DFT results

[harmonic transition-state theory on optB88-vdW//rev-vdW-DF2] Ir(CH₂CHCH₂)(CO)₃* dissociation into Ir(CO)₃* and CH₂CHCH₂* on Ir(211) with 7.7 preadsorbed NH per nm², 1.82 nm² of surface per periodic cell (remark: the same calculation in rev-vdW-DF2 missed its lab check on clean surfaces' barriers; the barrier may be far too high, as the path may not begin at the reactant's lowest pose; may be too fast, as any rise to the separated fragments isn't counted): log10 of the reactive sticking probability at 300 °C, assuming no blocking by the layer = 0.0
[harmonic transition-state theory on rev-vdW-DF2] bond-breaking step MoOF₄* → MoOF₃* + fluorine adatom on molybdenum (110) with a preadsorbed CO density of 10.7 nm⁻², 1.12 nm² of surface per periodic cell (remark: this method missed its lab check on clean surfaces' barriers; any barrier to entering the layer is left out; may be too fast, as any rise to the separated fragments isn't counted): log10 of the reactive sticking probability at 300 °C, assuming no blocking by the layer = -0.8